Q: What does PBEsol on r2SCAN+rVV10 geometries give for an anatase TiO2 supercell of 16 formula units with 1 Be and 2 Sb substituting for Ti (relaxed to zero stress, lowest-energy configuration sampled, SG P1, axes as in ideal anatase, a ≤ b) (remark: not checked against measurements)?
A: The mean Born dynamical charge of antimony in the a direction is 5.86 e, the avg. Sb Born effective charge (BEC, bb component) is 5.95 e, the Born effective charge along c averaged over all Sb ions is 4.95 e, the mean Born dynamical charge of titanium in the a direction is 6.04 e, the avg. Ti Born effective charge (BEC, bb component) is 5.98 e and the Born effective charge along c averaged over all Ti ions is 5.47 e.